{"compound": "AlMo4", "space_group": "I4/m, no. 87", "method": "HSE06", "E_form [eV per atom]": -0.12}